DFT-HSE06 run on Y0.25Ca0.75TiO3 (Pnma), random alloy finished: calculated bandgap energy = 0.6 eV
PBE0 run on HZO (Pc), complex formed by hydrogen at an interstitial site and a tantalum-for-hafnium substitution, ordered alloy structure (remark: some electrons of Ta_Hf–H_i(-3) may be the host's own; some electrons of Ta_Hf–H_i(-5) may be the host's own; Ta_Hf–H_i(-5) may not be converged) finished: trap level E_t − E_v (3-/5-) = 5.82 eV
DFT-r2SCAN run on 2H-tungsten diselenide (P6_3/mmc), complex formed by a rhenium-for-tungsten substitution and an oxygen-for-selenium substitution (remark: the donor level of Re_W is probably too deep) finished: binding energy of the complex (O_Se^0 + Re_W^+ -> (O_Se-Re_W)^+, positive = bound) = -0.27 eV, binding energy of the complex (O_Se^0 + Re_W^0 -> (O_Se-Re_W)^0, positive = bound) = -0.16 eV, binding energy of the complex (O_Se^0 + Re_W^- -> (O_Se-Re_W)^-, positive = bound) = -0.21 eV
DFT-r2SCAN run on Ag2ZnSiO4 (Pc), neutral Ag vacancy, site 2a at 0.22 0.3 0.74, Ag-rich finished: formation energy = 1.1 eV
r²SCAN+U run on Cs2O13V5 (I4mm), (110) face, outermost layer O, subsurface O, half a layer of Cs, V and 2 O finished: Δz of surface O (positive away from the slab center) = 0.03 Å
DFT-r2SCAN run on CrS4V2 (C2/m), (20-1) face, outermost layer S, subsurface VS finished: work function Φ = 4.8 eV
r²SCAN+rVV10 run on Sc2Se2Te (Immm), electron self-trapping (remark: no self-trapped carrier was found) finished: self-trapping energy = 0.00 eV
DFT-HSE06 run on zinc-blende AlAs (F-43m), O on As's site next to a vacancy of As (remark: the host may rearrange around O_As–v_As(-1); O_As–v_As can rearrange into a lower defect) finished: net spin moment at charge -1 = 1 Bohr magnetons